DFT results

When Zn2ZrTiO6 in R3, rhombohedral is calculated with DFT-LDA (remark: doubtful: it includes the strain energy of another functional's geometry), the E_f is -2.7 eV atom⁻¹.
We ran DFT (PBE) on Ti2NBr in P-6m2, hexagonal (biaxially strained by +2% in the (0001) plane) (remark: without LO-TO splitting) and found that its highest optical phonon frequency at Γ is 365 1/cm.